{"compound": "1T-platinum disulphide", "system": "neutral missing sulfur atom (v_S), S-rich growth conditions", "method": "r2SCANh", "E_form [eV]": 2.10}
{"compound": "orthorhombic Mn2Ni5Si", "space_group": "Pbam", "system": "neutral missing manganese atom (v_Mn), Mn-rich growth conditions", "method": "r2SCAN", "E_form [eV]": 2.04}
{"compound": "orthorhombic LaAgSi2", "space_group": "Cmcm", "system": "neutral missing lanthanum atom (v_La), La-rich growth conditions", "method": "PBEsol", "E_form [eV]": 4.46}
{"compound": "B1 magnesium selenide", "system": "neutral missing selenium atom (v_Se), Se-rich growth conditions", "method": "HSE06", "E_form [eV]": 4.26}
{"compound": "hexagonal InTi3N2", "space_group": "P63/mmc", "system": "neutral missing indium atom (v_In), In-rich growth conditions", "method": "r2SCAN", "E_form [eV]": 1.70}
{"compound": "tetragonal CaAg9Al2", "space_group": "I41/amd", "system": "neutral missing calcium atom (v_Ca), Ca-rich growth conditions", "method": "r2SCAN", "E_form [eV]": 3.11}
{"compound": "SiSe", "space_group": "Pmna", "system": "neutral Se vacancy, Se-rich", "method": "r2SCAN", "E_form [eV]": 2.08}
{"compound": "tetragonal PrIr2Zn4", "space_group": "I4/mmm", "system": "neutral missing praseodymium atom (v_Pr), Pr-rich growth conditions", "method": "r2SCAN", "E_form [eV]": 1.44}
{"compound": "BaLaGa3O7", "space_group": "Cmm2", "system": "neutral O vacancy, O-rich", "method": "HSE06", "E_form [eV]": 4.05}
{"compound": "orthorhombic copper germanium sulphide", "space_group": "Imm2", "system": "neutral missing copper atom (v_Cu), Cu-rich growth conditions", "method": "r2SCAN", "E_form [eV]": 0.50}
{"compound": "rhombohedral SrHf3N4", "space_group": "R-3m", "system": "neutral missing nitrogen atom (v_N), N-rich growth conditions", "method": "r2SCAN", "E_form [eV]": 3.69}
{"compound": "rock-salt GaN", "space_group": "Fm-3m", "system": "neutral N vacancy, N-rich", "method": "r2SCAN", "E_form [eV]": 1.96}
{"compound": "rhombohedral Sc2TeS", "space_group": "R3m", "system": "neutral missing sulfur atom (v_S), S-rich growth conditions", "method": "r2SCAN", "E_form [eV]": 4.98}
{"compound": "rhombohedral nickel(II) stannate", "space_group": "R-3", "system": "neutral missing nickel atom (v_Ni), Ni-rich growth conditions", "method": "r2SCAN+U", "E_form [eV]": 5.60}
{"compound": "Ba2AuBi", "space_group": "Fm-3m", "system": "neutral Ba vacancy, Ba-rich", "method": "r2SCAN+rVV10", "E_form [eV]": 3.48}
{"compound": "monoclinic Fe3Pd4", "space_group": "C2/m", "system": "neutral missing iron atom (v_Fe), Fe-rich growth conditions", "method": "r2SCAN", "E_form [eV]": 1.29}
{"compound": "AlTi4N3 MAX phase", "system": "neutral missing aluminum atom (v_Al), Al-rich growth conditions", "method": "r2SCAN", "E_form [eV]": 3.41}
{"compound": "MnPt5Si", "space_group": "P4/mmm", "system": "neutral Mn vacancy, Mn-rich", "method": "r2SCAN", "E_form [eV]": 3.37}
{"compound": "Ba8Pt5", "space_group": "R-3m", "system": "neutral Ba vacancy, Ba-rich", "method": "r2SCAN", "E_form [eV]": 2.19}
{"compound": "RbBiSiS4", "space_group": "P21/c", "system": "neutral Si vacancy, Si-rich", "method": "r2SCAN", "E_form [eV]": 3.65}
{"compound": "monoclinic TlV4O10", "space_group": "C2/m", "system": "neutral missing oxygen atom (Va_O), O-rich growth conditions", "method": "r2SCAN", "E_form [eV]": 2.32}
{"compound": "monoclinic Mg2CdZn2Se5", "space_group": "C2", "system": "neutral missing selenium atom (v_Se), Se-rich growth conditions", "method": "r2SCAN+rVV10", "E_form [eV]": 3.57}
{"compound": "tetragonal MnPd3", "space_group": "P4/mmm", "system": "neutral missing manganese atom (v_Mn), Mn-rich growth conditions", "method": "r2SCAN", "E_form [eV]": 2.52}
{"compound": "orthorhombic BaBe2Si2O7", "space_group": "Pmn21", "system": "neutral missing beryllium atom (v_Be), Be-rich growth conditions", "method": "r2SCAN", "E_form [eV]": 9.95}